DFT results

## Sn2GeF6 (P-1), mobile electrons
r²SCAN + spin-orbit coupling results
thermoelectric power (TEP) at 600 K with doping of 1e+18 per cubic centimetre: -630 uV/K
thermoelectric power (TEP) at 600 K with doping of 1e+19 per cubic centimetre: -432 uV/K
thermoelectric power (TEP) at 600 K with doping of 1e+20 per cubic centimetre: -242 uV/K
thermoelectric power (TEP) at 600 K with doping of 1e+21 per cubic centimetre: -86 uV/K

## AgNO3 (silver nitrate) (R3c), mobile electrons
HSE06 + spin-orbit coupling results
thermoelectric power (TEP) at 600 K with doping of 1e+18 per cubic centimetre: -659 uV/K
thermoelectric power (TEP) at 600 K with doping of 1e+19 per cubic centimetre: -461 uV/K
thermoelectric power (TEP) at 600 K with doping of 1e+20 per cubic centimetre: -266 uV/K
thermoelectric power (TEP) at 600 K with doping of 1e+21 per cubic centimetre: -99 uV/K